DFT results

a single W adatom on Cu(111) with Pb in a quarter of its top layer
functional: transition-state theory on RPBE with r²SCAN+rVV10's prefactor
remark: not checked against measurements; the adatom is metastable, as it's lower once it enters or rearranges the surface; functionals disagree on its spin; the added element's arrangement is assumed; the prefactor is assumed, and may be tenfold off
single-path rate of place exchange between adatom and surface atom at 25 °C: 0.0025 s⁻¹
single-path rate of place exchange between adatom and surface atom at 100 °C: 2.6 s⁻¹
single-path rate of place exchange between adatom and surface atom at 250 °C: 7200 s⁻¹
single-path rate of place exchange between adatom and surface atom at 400 °C: 580000 s⁻¹